Zr5Ga (space group P-62m) by r²SCAN -> theoretical band gap E_g 0.00 eV